{"formula": "InGaZnO4 in the amorphous phase", "case": "O atom (neighbours Ga at 1.85 Å (which has 4 O), In at 2.15 Å (6 O), In at 2.37 Å (4 O), In at 2.44 Å (4 O); 3.06 Å from the defect) at an O vacancy (charge 0; the missing O was bonded to 2 In and 1 Zn; nearest metals In at 1.7 Å, In at 2.0 Å, Zn at 2.6 Å, Ga at 3.4 Å and Ga at 3.7 Å)", "xc": "LAK on r2SCAN geometries", "remark": "such values missed their lab check; a learned potential made the glass", "¹⁷O C_Q [MHz]": 3.48, "quadrupole asymmetry parameter η": 0.76}